DFT results

[transition-state theory on RPBE//r²SCAN+rVV10] Si(111) with one H on each top Si atom, etch step (*Si)SiBr3 + Br2(g) → *SiBr + SiBr4(g) (Br2 breaking the last Si-Si back bond), periodic surface cell, 1.15 nm² in area (remark: r2SCAN+rVV10 missed its lab check on barriers; a lower path may exist): log10 of the rate of crossing the barrier in s⁻¹ (from the gas at 1 Torr, per free site, 25 °C) = -24.9, log10 of the rate of crossing the barrier in s⁻¹ (from the gas at 1 Torr, per free site, 250 °C) = -13.4, log10 of the rate of crossing the barrier in s⁻¹ (from the gas at 1 Torr, per free site, 600 °C) = -7.1
[transition-state theory on ωB97M-V//r²SCAN+rVV10] SiO2(101) surface (α-cristobalite) bearing 4.9 OH/nm² as single silanols, reaction O-SiMe3* + H2O2 → O-SiMe2(OMe)* + H2O (oxidant's insertion; following O-H* + SiMe3(NMe2) → O-SiMe3* + HNMe2; the grafted Si is bonded to one O of the surface), slab model with a 1.63 nm² lateral cell (remark: not checked against measurements): log10 of the rate of crossing the barrier in s⁻¹ (from the gas at 1 Torr, per free site, 100 °C) = -19.2, log10 of the rate of crossing the barrier in s⁻¹ (from the gas at 1 Torr, per free site, 200 °C) = -15.1, log10 of the rate of crossing the barrier in s⁻¹ (from the gas at 1 Torr, per free site, 300 °C) = -12.4, log10 of the rate of crossing the barrier in s⁻¹ (from the gas at 1 Torr, per free site, 400 °C) = -10.5, log10 of the rate constant of crossing the barrier in s⁻¹ (from the adsorbed state, 100 °C) = -15.8, log10 of the rate constant of crossing the barrier in s⁻¹ (from the adsorbed state, 200 °C) = -10.1